Simulation summary

- SiSn in P63mc, (11-20) surface, 8.4 Å film, hydrogen-capped: r2SCAN meta-GGA centre-to-centre vertical distance between the film's highest and lowest atoms other than hydrogen 6.299 Å, shortest distance between non-H atoms 2.585 Å